Calculated properties

Ge substituting for As in In3AlP3As in Pmm2 (1 in 4) was studied in r2SCAN, where its lattice parameter a equals 4.107 angstrom, its b lattice parameter equals 8.276 angstrom, its cell parameter along the c axis equals 5.868 angstrom, its average bond length at the dopant site (4 nearest neighbors) equals 2.579 angstrom and its relative change in volume per atom equals 0.087 %.
Within PBEsol+DMFT, the (100) facet of SrRh2Zn2 in I4/mmm (t_film = 4.3 Å) is found to have a calculated bandgap of 0.0 eV.
Within HSE06+D3(BJ), a 2D slab of KOsOCl4 in C2/m (1 layer thick) (remark: doubtful) is found to have a magnetic moment of 0.1 μB per atom.
Within vdW-DF2, Y3ZnGa3Ge2 in P-62m (remark: doubtful: it includes the strain energy of another functional's geometry) is found to have a ΔHf of -0.4 eV/atom.
Within HSE06, a (0001)-oriented film of MnPt2Ni9 (≈12-Å-thick layer, film plane {111} in the underlying cubic frame, outermost Ni exchanged for Pd) is found to have a calculated bandgap of 0.0 eV.
Within r2SCAN+D3(BJ)-ATM, the (100) facet of Hf2PdCu2 in P4/mbm (t_film = 3.4 Å) is found to have a WF of 4.0 eV.
Cs2IrFCl5 in I4mm was studied in BEEF-vdW, where its mean density of states in a window of roughly ±0.4 eV centred on EF equals 0.560 states/eV per atom, its degree of spin polarisation around EF equals -53.08 % and its max. atomic spin moment ms equals 0.644 Bohr magnetons.
A substitutional Cl impurity at the S site (Cl_{S}) in K2CuVS4 in Fddd (sublattice concentration 1/16) was studied in PBEsol, where its ΔE_sub equals 0.0 eV.
Within PBEsol, the (100) facet of TiTa8 in I4/mmm (t_film = 14.7 Å) is found to have a mean density of states in a window of roughly ±0.2 eV centred on EF of 1.130 states/eV per atom.
BaCa2PSb in P4mm was studied in PBEsol, where its VRH shear modulus G equals 11.31 GPa, its Young's modulus (Voigt–Reuss–Hill average) equals 29.94 GPa, its C11 equals 61.55 GPa, its C12 equals 13.31 GPa, its C13 equals 23.10 GPa and its C33 equals 27.74 GPa.
Within r2SCAN, Ga7NP2As4 in P1 is found to have a lattice parameter a of 3.857 angstrom, a b lattice parameter of 6.660 angstrom and a cell parameter along the c axis of 11.48 angstrom.
A substitutional Au impurity at the Zn site (Au_{Zn}) (site 2 of 2) in trizinc divanadate in Cmce (sublattice concentration 1/6) was studied in r2SCAN+D3(BJ)-ATM, where its cell spin magnetic moment equals 1 Bohr magnetons and its max. atomic spin moment ms equals 0.499 Bohr magnetons.